DFT results

| compound | space group | system | functional | remark | vacuum work function [eV] |
|---|---|---|---|---|---|
| HfMoSb4 | Cm | (010) surface, 5.4 Å film | DFT-HSE06 | doubtful | 4.33 |
| ScZrSi | P4/nmm | (100) surface, 4.0 Å film | DFT-r2SCAN | - | 3.11 |
| ScAl2 | P6/mmm | (11-20) surface, 8.9 Å film | DFT-PBEsol | - | 4.21 |
| La$_2$ZnSi | P2$_1$/m, no. 11 | (010) face, t$_{film}$ = 10.3 Å | DFT-HSE06 | - | 2.84 |
| Pd$_3$CuGa$_2$ | Ibam, no. 72 | (010) face, t$_{film}$ = 19.7 Å | DFT-PBEsol | - | 4.86 |
| La$_2$RuPd | Fm$\bar{3}$m, no. 225 | (110) face, t$_{film}$ = 5.0 Å | optB88-vdW | - | 2.85 |
| HfPd$_6$Zn$_5$ | Cmmm, no. 65 | (010) face, t$_{film}$ = 18.1 Å | DFT-PBEsol | - | 4.51 |
| BaSn$_3$ | - | (0001) film, thickness ≈ 8 Å, Pb substituted for the outermost Sn | DFT-PBEsol | - | 3.63 |
| Ba$_2$MgAu | - | (110) film, ~8 Å thick, indexed on the ordered crystal's axes | DFT-PBEsol | - | 2.50 |
| Sc2AsTe | P63/mmc | (11-20) surface, 9.8 Å film | HSE12 | - | 3.52 |
| Co$_3$NiCu$_3$ | Imm2, no. 44 | (010) face, t$_{film}$ = 3.5 Å | DFT-PBEsol | - | 4.83 |
| Nb$_2$CSe$_2$ | P$\bar{3}$m1, no. 164 | sheet, number of layers: 2 | HSE06+D3(BJ) | doubtful | 5.19 |
| Mg$_4$Sc$_3$Ag | P4/mmm, no. 123 | (110) face, t$_{film}$ = 12.3 Å | SOGGA | - | 3.78 |
| Fe$_4$Pt$_5$Ni | P4/mmm, no. 123 | (101) face, t$_{film}$ = 10.6 Å | DFT-PBEsol | - | 4.79 |
| Ba$_2$CuO$_3$ | Immm, no. 71 | (100) face, t$_{film}$ = 3.8 Å | DFT-HSE06 | doubtful | 1.53 |
| Y$_2$Ge$_3$ | Immm, no. 71 | (001) face, t$_{film}$ = 12.5 Å | BEEF-vdW | - | 2.55 |
| WMn$_2$Ga | P4/mmm, no. 123 | (110) face, t$_{film}$ = 4.2 Å | DFT-HSE06 | doubtful | 4.74 |
| Pt$_3$Si | C2/m, no. 12 | (010) face, t$_{film}$ = 7.8 Å | DFT-PBEsol | - | 5.24 |
| CuGa2Te4 | - | (101) film, about 10 Å thick (on the ordered crystal's own axes) | DFT-PBEsol | - | 5.05 |
| L10 VPt | - | (101) face, t$_{film}$ = 15.4 Å | DFT-r2SCAN | - | 5.05 |
| MgRuIn$_2$ | Cmcm, no. 63 | (110) face, t$_{film}$ = 9.7 Å | DFT (LDA) | - | 3.58 |
| Ti$_4$Rh$_5$Al | P4/mmm, no. 123 | (110) face, t$_{film}$ = 6.2 Å | DFT-r2SCAN | - | 4.36 |
| Sc$_6$Se$_2$S$_3$ | C2/m, no. 12 | (010) face, t$_{film}$ = 11.0 Å | r2SCAN+D3(BJ) | - | 3.23 |
| ScPtCu | I4mm, no. 107 | (100) face, t$_{film}$ = 5.0 Å | WC | - | 3.29 |
| Ti$_6$VRh$_5$ | Cmmm, no. 65 | (010) face, t$_{film}$ = 6.4 Å | r2SCAN+SOC | - | 4.39 |
| Ga$_8$Al$_3$ | C2/m, no. 12 | (100) face, t$_{film}$ = 12.8 Å | DFT-PBEsol | - | 4.34 |
| Ag$_8$In$_2$Sn | C2/m, no. 12 | (001) face, t$_{film}$ = 12.7 Å | r2SCAN+D3(BJ) | - | 4.24 |
| MnFeAl$_2$ | I$\bar{4}$m2, no. 119 | (100) face, t$_{film}$ = 7.2 Å | TASK | - | 4.16 |
| Hf$_2$ZrIrN | Cmcm, no. 63 | (110) face, t$_{film}$ = 6.2 Å | DFT-r2SCAN | - | 3.00 |
| VTa2NbC4 | R3m | (11-20) surface, 6.2 Å film | DFT-PBEsol | - | 4.24 |
| HfNiSi | R$\bar{3}$m, no. 166 | (10$\bar{1}$1) face, t$_{film}$ = 7.0 Å | r2SCAN+rVV10 | - | 4.14 |
| SrY2Ni4Ga2 | C2/m | (110) surface, 7.6 Å film | vdW-DF2 | - | 3.70 |